First-principles data

[PBEsol on HSE06 geometries] MgO (#225), Ga-H pair (Ga_Mg–Hᵢ), charge +1, spin 1/2, about C4v symmetry, nucleus: O with 1 H at 1.03 Å and 5 Mg at 1.93 to 2.18 Å, 1.03 Å from the atom with the most spin (remark: this charge is never the stable one): isotropic part of the ¹⁷O hyperfine tensor = -144 MHz, A_dip(¹⁷O) (A∥ = A_iso + 2A_dip) = -23.9 MHz, ¹⁷O quadrupolar coupling constant CQ = -4.87 MHz, N↑ − N↓ in the atom's Voronoi cell = 0.132 electrons
[HSE06 ΔSCF on r2SCAN+rVV10 geometries] (101) surface of α-cristobalite SiO₂ with NH₂ at a coverage of 4.9 nm⁻², Br atom (no bond to the surface; accepting 2 H bonds from N) of reacted HBr (split into Br (with no bond to the surface) and H (on N)), adsorbed at an areal density of 0.61/nm² (remark: its lab check passed, but had no case like this; one of several forms of this termination; the surface is metastable, as it has a lower form; other products may be lower): Br 3d5/2 core ionization energy (relative to the vacuum level of the surface with no adsorbate, calibrated using one experimental peak) = 71.39 eV
[HSE06 hybrid DFT] a Si dangling bond (backed by three C) with N in place of the Si near the interface of SiO2 on the polar faces of 4H-SiC (model 2), 0.8 Å into the 4H-SiC from interface 1, the Si face, (0001), of 4H-SiC against SiO2 (remark: one site in one model): total spin moment in charge state +2 = 0.00 μB, distance from the N atom to its nearest bonded neighbor, C, in the +2 charge state = 1.458 Å, IAO charge of the N atom, charge state +2 = 0.11 e
[optB88-vdW//rev-vdW-DF2] ligand-release step Mo((CH₃)₃CN)2(N(CH₃)₂)2_ads → Mo((CH₃)₃CN)2(N(CH₃)₂)_ads + N(CH₃)₂_ads on O-precovered Mo(321) (7.8 O per nm²), surface cell area 1.67 nm² (remark: the same calculation in rev-vdW-DF2 missed its lab check on clean surfaces' barriers; the layer rearranges into a higher form than its reference, and a lower one may exist; it may split as it lands): intrinsic activation energy of the surface step, from the adsorbed reactant = 0.58 eV
[r2SCAN+rVV10//rev-vdW-DF2] the reaction Ir(C2H4)* → Ir* + C2H4* on Al/Ir-terminated IrAl(110) precovered with 5.9 AlCl per nm², 1.02 nm² cell (remark: this method puts whole depositions too far uphill; an adsorbed state may be short-lived): energy change of the surface reaction, each species adsorbed on its own = 0.44 eV
[r2SCAN meta-GGA] 4H-SiC, Be-P pair (Be_Si–P_Si), 4H polytype, charge 0, C1 symmetry, local vibrational mode: the 2nd highest of 3, mainly a stretch of C-Be, in a phonon gap: fractional contribution to the mode kinetic energy from a C neighbour 1.84 Å away from the Be of the defect = 0.51, mode kinetic energy fraction on the defect Be = 0.11, fractional contribution to the mode kinetic energy from a C neighbour 1.78 Å away from the P of the defect = 0.05, fractional contribution to the mode kinetic energy from a C neighbour 1.83 Å away from the P of the defect = 0.02, fractional contribution to the mode kinetic energy from a C neighbour 1.81 Å away from the Be of the defect = 0.02
[ωB97M-V/C-PCM//B3LYP-D4] Al–P bond cleavage in AlCl₂(H₂O)-PH₂ (a cluster model of AlP) by HBr in aqueous solution, 3 extra explicit H2O, [preassociated etchant] = 1 M, via initial coordination of the entering group to the metal (remark: this method missed its lab check; includes the metal's uptake of water; the metal may hold too few waters): G(product complex) − G(separated reactants) at 25 °C = -87.3 kJ/mol
[DD-PBE0 on HSE06 geometries] sinoite (Si₂N₂O), Mn-for-Si substitution, defect charge -2, electron spin 5/2, point symmetry ~C1: net spin magnetization summed over all Mn sites = 4.57 electrons, net spin magnetization summed over all N sites = 0.24 electrons, net spin magnetization summed over all O sites = 0.11 electrons, net spin magnetization summed over all Si sites = 0.09 electrons
[LDA on r2SCAN+rVV10 geometries] shorted FeCAP made of (001)-oriented Pca21 Hf₀.₅Zr₀.₅O₂ and Mo(110) electrodes, 8 cation planes thick, ordered alloy, bcc Mo strained to fit the film, abrupt single-domain model, polarization counted from cubic fluorite, with 1/2 O removed and 1/2 F added for each outermost cation at its top interface, polarized toward the top interface (remark: not checked against measurements): out-of-plane electric field Ez inside the film (negative if antiparallel to P) = 0.3 MV/cm
[r2SCAN meta-GGA] amorphous In-Ga oxide (In:Ga = 1:1), O atom (bonded to 2 In and 1 Ga; 3.00 Å from the defect) at an O vacancy with one H 3.0 Å away (charge +1; as H on metal; the missing O was bonded to 2 In and 2 Ga; the metals nearest to the vacant site are In at 2.2 Å, Ga at 2.4 Å, Ga at 2.4 Å, In at 2.8 Å and Ga at 3.4 Å) (remark: such values missed their lab check; a learned potential made the glass): NQCC C_Q for ¹⁷O = 5.98 MHz, asymmetry ηQ of the quadrupole coupling tensor = 0.73
[r2SCAN molecular dynamics] Br-modified Si(100) (3.4 Br atoms/nm² added to the clean p(2×2) buckled-dimer surface), recoil ejection of Br from the surface, T = 0 K, cell area A = 1.18 nm², E_recoil = 4.746 eV, outward and ⊥ surface, outermost Br bound to 1 surface Si, single trajectory: maximum restoring force F_max on Br = 2.34 eV/Å, Br rise at F_max = 0.80 Å, trajectory angle to the surface normal upon detachment of the bromine = 24 degrees, tangential kinetic energy of the bromine atom as it breaks free of the surface = 0.08 eV, slab kinetic energy as the Br atom clears the surface = 0.44 eV, maximum atomic displacement in the slab as the Br atom clears the surface = 0.66 Å
[r2SCAN molecular dynamics] reconstructed bare m-HfO₂ (001) doped with S on O sites (0.9 nm⁻²), recoil ejection of HfS from the surface, Hf at z_top − 0.88 Å (z_top = highest atom), HfS kicked as one unit along the outward normal with its shared ligands, bonded to the surface via 5 Hf-O and 2 S-Hf, A = 1.06 nm², T = 0 K, 21.61 eV recoil, single trajectory: potential energy change at 118.75 fs = 15.00 eV, potential energy change at 155.43 fs = 16.22 eV, potential energy change at 198.06 fs = 16.85 eV, potential energy change at 242.65 fs = 16.89 eV
[harmonic transition-state theory on r2SCAN+rVV10//rev-vdW-DF2] the reaction C2H2* → CHC* + H* on Al-terminated D023-ZrAl3(110) (remark: the same calculation in rev-vdW-DF2 missed its lab check on barriers): base-10 logarithm of the forward reaction rate constant in s⁻¹ at 200 °C = -4.8, base-10 logarithm of the forward reaction rate constant in s⁻¹ at 300 °C = -1.6, base-10 logarithm of the forward reaction rate constant in s⁻¹ at 400 °C = 0.7, log10 of the site-normalized backward rate constant in s⁻¹ at unit coverages, 300 °C = 5.6, log10 of the fraction of gas-phase collisions with the surface that lead to reaction at 300 °C = 0.0
[HSE06 hybrid DFT] C (#227), substitutional W, spin state with total moment 2 μB for defect charge 0 and 1 μB for defect charge -1 (remark: such values missed their lab check): Franck–Condon shift dFC in charge state 0, from the geometry of charge state -1 = 0.03 eV, SHR in charge state 0, from the geometry of charge state -1 = 0.35, effective vibrational energy ħΩ of the charge 0 state along the 0/-1 configuration coordinate = 82 meV, Franck–Condon shift dFC in charge state -1, from the geometry of charge state 0 = 0.03 eV, SHR in charge state -1, from the geometry of charge state 0 = 0.35, effective vibrational energy ħΩ of the charge -1 state along the 0/-1 configuration coordinate = 82 meV
[r2SCAN meta-GGA] a-In-Zn-O (cation ratio In:Zn = 1:1), In atom (bonded to 5 O; to 6 O without the defect; 2.80 Å from the defect) at an O vacancy holding two H (charge +2; as one H on metal and a hydroxyl; the missing O was bonded to 3 In and 1 Zn; nearest metals Zn at 1.8 Å, In at 2.2 Å, In at 2.3 Å, In at 2.8 Å and In at 3.0 Å) (remark: such values missed their lab check, which had only other elements; a learned potential made the glass): C_Q(¹¹⁵In) = 155 MHz, asymmetry ηQ of the quadrupole coupling tensor = 0.24
[rev-vdW-DF2] clean θ-TaN(0001) slab terminated in Ta, ordered monolayer of the carboxylic acid C11H5F17O2 (R-COOH → RCOO* + ½ H2, R = 1H,1H,2H,2H-perfluorodecyl), areal density 2.69 nm⁻², 1-molecule supercell (remark: not checked against measurements): substrate workfunction (WF) before SAM deposition = 5.29 eV
[r2SCAN meta-GGA] amorphous In-Ga oxide (In:Ga = 1:5), O atom (bonded to 3 Ga; 3.84 Å from the defect) at an O vacancy holding one H (charge +1; as H on metal; the missing O was bonded to 1 In and 2 Ga; nearest metals Ga at 1.7 Å, In at 2.1 Å, Ga at 2.3 Å, Ga at 3.2 Å and Ga at 3.4 Å) (remark: such values missed their lab check; a learned potential made the glass): NQCC C_Q for ¹⁷O = 6.70 MHz, asymmetry ηQ of the quadrupole coupling tensor = 0.26
[HSE06 hybrid DFT] HfZrO4 (Pc), Ta on Hf's site next to a vacancy of Zr, an ordered alloy, in its lowest form at each charge (remark: the supercell may bias an open shell's anisotropy; not checked against measurements): lowest eigenvalue of the elastic dipole tensor in charge state -4, with the Fermi level at the VBM (positive for lattice expansion) = 1.8 eV, intermediate principal value of the force dipole tensor (elastic dipole, positive for dilation of the crystal) in the -4 charge state, EF at the valence band top = 17.3 eV, P1 in the -4 charge state for EF = Ev (elastic dipole principal values ordered P1 ≥ P2 ≥ P3, positive for dilatation of the crystal) = 18.6 eV
[r2SCAN meta-GGA] CoSi₂ (#225), suspended 1.94 nm diameter [110]-oriented nanowire, 89 atoms per unit cell, composition Co₃₀Si₅₉, competing magnetic state with local moments up to 0.44 μ_B summing to 1.01 μ_B (remark: its moments are unsure): energy per 89-atom cell relative to the nonmagnetic state = 0.018 eV
[rev-vdW-DF2] Ni(CO)₄ adsorbate on Ni₂Al₃(101̄1), Al-terminated (remark: this method missed its lab check): binding energy to the surface (negative if bound) = -2.14 eV, formation energy (reference phases: Ni(s), CH₄(g), H₂O(g), H₂(g)) = 6.01 eV
[RPBE] Ni at the Σ17 (410)[001] symmetric tilt grain boundary in fcc Cu, one solute atom per 0.79 nm² (remark: only its sign in r2SCAN was checked against measurements): Rice-Wang strengthening energy per solute atom (positive = strengthening, negative = embrittling), solute in its most stable site on either fracture surface = -0.01 eV
[DD-PBE0 on HSE06 geometries] θ-Al2O3 (C2/m), Mg on Al's site next to N on O's site, charge +1, spin 1/2, on the O site with 3 Al at a mean 1.83 Å and the Al site with 6 O at a mean 1.93 Å, about C1 symmetry, nucleus: O with 3 Al at 1.78 to 2.02 Å and 1 Mg at 2.02 Å, 3.08 Å from the atom with the most spin: isotropic part of the ¹⁷O hyperfine tensor = -2.92 MHz, A_dip(¹⁷O) (A∥ = A_iso + 2A_dip) = -1.83 MHz, ¹⁷O quadrupolar coupling constant CQ = 2.43 MHz, N↑ − N↓ in the atom's Voronoi cell = 0.009 electrons
[rev-vdW-DF2] reaction Ru(tmm)(CO)3* → Ru(CH2C(CH)CH2)(CO)3* + H* on Al-terminated RuAl(100) precovered with 5.0 C2H5 per nm², 1.61 nm² cell, tmm: trimethylenemethane: carbon-hydrogen distance in the activated complex (bond being broken) = 1.47 Å, imaginary frequency of the transition state (magnitude, rigid slab) = 1261 1/cm, q_Bader(ads) at the TS = -2.10 e, ΔE_ZPE‡ for the forward reaction = -0.23 eV
[r2SCAN+rVV10] a shorted capacitor of wurtzite Zn0.67Mg0.33O (0001) between B-ended TiB2(0001) electrodes, 8 cation planes thick, ordered alloy with zigzag chains of the rarer cation, AlB2-type TiB2 strained to fit the film, abrupt single-domain model, at the interface that the polarization points away from (remark: not checked against measurements; the electrode is strained by up to 7.3%; an electrode reconstructed): areal number density of film O to electrode B contacts = 11.0 per nm², length of the shortest contact between oxygen in the film and boron in the electrode = 1.47 Å, average O(film)–B(electrode) contact distance = 1.53 Å, areal number density of film Mg to electrode B contacts = 7.3 per nm², length of the shortest contact between magnesium in the film and boron in the electrode = 2.59 Å, average Mg(film)–B(electrode) contact distance = 2.64 Å
[PBE0-D3(BJ) on r2SCAN+rVV10 geometries] vitreous Zr₂Al₂O₇, reaction Al-O + H2 → Al-H + H-O of one molecule with one Al-O bond, for cleavage of an individual 1.81 Å Al–O bond chosen for a low-lying transition state, target Al bearing 5 O, departing O shared by 1 Al and 2 Zr at 101° and 125° to that bond (remark: barely checked against measurements; a learned potential made the glass; other bonds change too; probably about 0.2 eV too low, to judge by coupled cluster on molecules; the search is unsure in glasses with a metal; the attacked bond doesn't fully break): transition-state energy relative to the gas-phase molecule and pristine glass = 1.28 eV, activation barrier ΔE‡ referenced to the molecule's most stable precursor state at the bond = 0.82 eV
[PBEsol on HSE06 geometries] wurtzite GaN, Fe-P pair (Fe_Ga–P_N), charge state -1, S = 2, approximately Cs symmetry: net spin magnetization summed over all Fe sites = 3.25 electrons, net spin magnetization summed over all Ga sites = 0.17 electrons, net spin magnetization summed over all N sites = 0.48 electrons, net spin magnetization summed over all P sites = 0.10 electrons
[HSE06-D3(BJ)//r2SCAN+rVV10] LaCl₃(101̄0), reaction La(C2H5)3* → La vacancy + La(C2H5)3(g) at a top La atom (originally bonded to 8 Cl), 1.96 nm² surface cell (remark: not checked against measurements): etch product desorption energy = 4.08 eV
[HSE06 on r2SCAN geometries] amorphous Ga-Zn oxide (Ga:Zn = 2:1), O atom (neighbours Ga at 1.87 Å (which has 4 O), Ga at 1.91 Å (4 O), Zn at 1.94 Å (4 O); 2.72 Å from the defect) at an O vacancy holding one H (charge 0; as H on metal; the missing O was bonded to 2 Ga and 1 Zn; nearest metals Ga at 1.6 Å, Zn at 1.8 Å, Ga at 3.0 Å, Zn at 3.3 Å and Ga at 3.4 Å) (remark: not checked against measurements; a learned potential made the glass; this form is never the stable one in HSE06): ¹⁷O isotropic hyperfine coupling constant = -115 MHz, smallest-magnitude principal value of the ¹⁷O hyperfine tensor = -100 MHz, intermediate-magnitude principal value of the ¹⁷O hyperfine tensor = -101 MHz, largest-magnitude principal value of the ¹⁷O hyperfine tensor = -143 MHz
[r2SCAN+rVV10 on rescaled r2SCAN geometries] Ta (Im-3m), S trapped at a vacancy, vacancies in equilibrium, under 1 bar of S2, if no compound forms (remark: not checked against measurements; beyond the dilute limit, so only a formal value): log₁₀ ceq (dissolved S atoms per host atom, T = 100 °C) = 5.3, log₁₀ ceq (dissolved S atoms per host atom, T = 400 °C) = 1.3, log₁₀ ceq (dissolved S atoms per host atom, T = 800 °C) = -0.5
[PBE0-D3(BJ)/SMD//B3LYP-D4] Ge–Si bond oxidation in GeH₂F-SiH₃ (SiGe model cluster) by aqueous HO₂⁻, 3 additional explicit water molecules, 1 M etchant, stepwise oxidation (remark: this method missed its lab check): G(first intermediate, adduct) − G(separated reactants) at 25 °C = 19.1 kJ/mol, relative Gibbs free energy of intermediate 2 vs. separated reactants, target bond still intact, at 25 °C = -1.6 kJ/mol, free energy of the third intermediate referenced to infinitely separated reactants (bond cleaved, no new group in its place) at 25 °C = 5.4 kJ/mol, Gibbs energy of the fourth transition state relative to the separated reactants (Ge-O forms and O-O breaks, 25 °C) = 33.9 kJ/mol, G(product complex) − G(separated reactants) at 25 °C = -446.1 kJ/mol
[LAK with a full core hole on r2SCAN geometries] a-In-Zn-O (cation ratio In:Zn = 1:2), O atom (neighbours Zn at 1.92 Å (which has 4 O), Zn at 1.98 Å (4 O), Zn at 1.98 Å (4 O), Zn at 1.99 Å (4 O)), no defects, quench no. 7, restructured to lower energy, spectral broadening 1 eV, energy calibration based on the experimental peak position of ZnO (remark: not checked against measurements; a learned potential made the glass): O K-edge absorption cross section at the 1st of 4 peaks = 1.31 Mb, peak absorption cross section at the oxygen K edge (2nd peak out of 4) = 0.62 Mb, O K-edge XANES peak cross-section (peak 3 of 4) = 0.54 Mb, O K-edge absorption cross section at the 4th of 4 peaks = 0.46 Mb
[GGA-PBEsol] Ni3Al (Pm-3m), L12 structure, in tension along [100], other stresses relaxed (remark: past the first instability in PBEsol): magnetic moment per 4-atom cell at 12.5% tensile strain = 0.33 μB, magnetic moment per 4-atom cell at 15% tensile strain = 0.20 μB, magnetic moment per 4-atom cell at 17.5% tensile strain = 0.00 μB, magnetic moment per 4-atom cell at 20% tensile strain = 0.00 μB, magnetic moment per 4-atom cell at 22.5% tensile strain = 0.21 μB, magnetic moment per 4-atom cell at 25% tensile strain = 0.26 μB